Q: What does r²SCAN give for 6H-silicon carbide (P6_3mc)?
A: The calculated band gap is 2.40 eV.
Measurements on it find a band gap of 2.86 eV (6H, 300 K).